Calculated properties

Mo diffusion along the Σ7 (21-30)[0001] symmetric tilt grain boundary in hcp Ru / r2SCAN (remark: this method missed its lab check; may depend on the cell's width) / migration barrier of the Mo interstitial or interstitialcy (along [0001]): 1.27 eV / migration barrier of the Mo interstitial or interstitialcy (along [4-510]): 3.69 eV